Calculated properties

Compound & Space group & Case & Theory & Remark & Result \\
\hline
AsAuO$_3$(100) & C2/m & film thickness 4.8 Å & r2SCAN & - & electron affinity 5.1 eV \\
C$_4$Nb$_2$Ti$_3$ & C2/m & Si$_{\mathrm{C}}$ (next to 1 Nb and 5 Ti), 1 in every 12 substituted & r2SCAN & - & lattice constant a 10.41 Å; lattice constant b 3.153 Å; lattice constant c 7.603 Å; mean distance from the doped site to its 6 nearest neighbours 2.358 Å; change in volume per atom 3.968 % \\
Al$_2$As$_6$Ga$_3$In & Pm & neutral V$_{\mathrm{Ga}}$ (site 2 of 3), vs. pure elements, 48 atoms/cell & HSE06 & doubtful: it includes the strain energy of another functional's geometry & defect formation energy 4.5 eV \\
wurtzite SZn & - & Cr$_{\mathrm{Zn}}$, with 12.5% chromium & r2SCAN & - & lattice constant a 3.801 Å; lattice constant c 6.303 Å; mean distance from the doped site to its 4 nearest neighbours 2.385 Å; change in volume per atom 1.110 % \\
K$_2$SeSnTe & P2$_1$/m & - & HSE06 & - & calculated widest gap near the Fermi level 1.254 eV; calculated gap between filled and empty levels 1.254 eV \\
AlAs$_4$In$_6$P$_3$ & Cm & Si$_{\mathrm{As}}$ (site 4 of 4), 1 in every 12 substituted & HSE06 & - & substitution energy 1.2 eV \\
Cs2GeAs2 & Ibam & S substituting for As, 1 in 12 & r2SCAN & - & net spin moment of the cell 1 μB; largest spin moment on one atom 0.191 μB \\
Ag2Sn3SiAs6 & P1 & - & PET-MAD-S 1.6 (machine-learned potential) & - & volume 26 Å³ per atom \\
Ag$_3$In$_8$Zn(111) & Pm$\bar{3}$m & film thickness 7.5 Å & PBEsol & - & work function 4.0 eV \\
La2Pt2SbP & P3m1 & - & r2SCAN & - & lattice constant a 4.414 Å; lattice constant c 8.368 Å; density 9.652 g/cm³; mean distance to the nearest neighbour 2.777 Å; shortest distance between two atoms 2.548 Å \\
BaEu$_3$O$_{10}$Ti$_4$ & I4/mmm & - & HSE06 & - & calculated band gap 0.0 eV \\
CoIrRhV & P2/m & - & BLYP & - & volume 14 Å³ per atom \\
Au$_3$BaSi & I4mm & Li$_{\mathrm{Au}}$ (9-fold site), 1 in every 15 substituted & r2SCAN & - & substitution energy 0.0 eV \\
B2 CoAl & Pm-3m & In substituting for Al, 1 in 16 & r2SCAN & - & substitution energy 2.3 eV \\
Co$_5$Fe$_9$Mn$_2$ & P4/mmm & Au$_{\mathrm{Co}}$ (site 3 of 3), 1 in every 10 substituted & BEEF-vdW & - & density of states within about 0.4 eV of the Fermi level 0.857 states/eV per atom; spin polarisation near the Fermi level -3.48 %; net spin moment of the cell 67.99 μB; largest spin moment on one atom 2.605 μB \\
Co$_2$CuNi$_3$ & P$\bar{3}$m1 & neutral V$_{\mathrm{Cu}}$, simulation box of 36 atoms & r2SCAN+rVV10 & - & density of states within about 0.4 eV of the Fermi level 0.957 states/eV per atom; spin polarisation near the Fermi level -70.32 %; net spin moment of the cell 34.29 μB; largest spin moment on one atom 2.018 μB \\
CaPtSn(10$\bar{1}$0) & P$\bar{6}$2m & film thickness 6.4 Å & r2SCAN & - & work function 2.7 eV \\
N$_2$SiSnTi$_4$ & P$\bar{6}$m2 & - & r2SCAN & - & lattice constant a 3.049 Å; lattice constant c 13.20 Å \\
AgAuCuIn$_2$Sn & Pmm2 & - & r2SCAN+SOC & - & calculated band gap 0.0 eV \\
Si2CN4 & Pc & Li substituting for Si, 1 in 8 & r2SCAN & - & lattice constant a 7.338 Å; lattice constant b 5.539 Å; lattice constant c 4.967 Å; mean distance from the doped site to its 4 nearest neighbours 1.952 Å; change in volume per atom 2.066 % \\
AgInSe$_2$ & R$\bar{3}$m & - & PBEsol & - & density of states within about 0.4 eV of the Fermi level 0.355 states/eV per atom \\
Pb$_5$SnTe$_6$(010) & C2/m & film thickness 20.4 Å & r2SCAN & - & mean distance to the nearest neighbour 3.135 Å; distance between the film's outermost nuclei 18.48 Å; shortest distance between two atoms 3.011 Å \\
B11 TiAg & P4/nmm & Au substituting for Ti, 1 in 16 & HISS & - & density of states within about 0.4 eV of the Fermi level 0.361 states/eV per atom \\
MgO$_4$Os(010) & Cmmm & film thickness 16.2 Å & rev-vdW-DF2 & doubtful: it includes the strain energy of another functional's geometry & surface energy 0.9 J/m² \\
V5Sb4 & I4/m & (110) surface, 13.8 Å film & LDA & - & work function 4.6 eV \\
AsBaO$_6$V & P312 & - & PBEsol & - & mean electron mass 0.97 electron masses \\
Ga$_4$NP$_3$(11$\bar{2}$0) & P3m1 & film thickness 7.4 Å & r2SCAN & - & surface energy 0.5 J/m² \\
FePTe & P2$_1$/c & neutral V$_{\mathrm{Te}}$, simulation box of 36 atoms & PBEsol & - & net spin moment of the cell 0.000 μB; largest spin moment on one atom 0.383 μB \\
AlNbTiW & P4mm & - & PET-OMat-S (machine-learned potential) & - & bulk modulus 158 GPa \\
Cu$_3$TaZn$_2$ & P4/mmm & neutral V$_{\mathrm{Zn}}$, simulation box of 24 atoms & PBEsol & - & density of states within about 0.4 eV of the Fermi level 0.474 states/eV per atom \\
Al$_5$As$_2$GaP$_4$ & P3m1 & neutral Ga$_{\mathrm{P}}$ (site 1 of 4), vs. pure elements, 36 atoms/cell & MACE-MPA-0+D3(BJ) (machine-learned potential) & - & defect formation energy 2.5 eV \\
AgAl$_7$La$_2$ & P$\bar{4}$m2 & neutral V$_{\mathrm{Al}}$ (site 5 of 5), simulation box of 30 atoms & r2SCAN & - & mean outward shift of the defect site's first shell of neighbours -0.278 Å; largest shift of a host atom 0.474 Å \\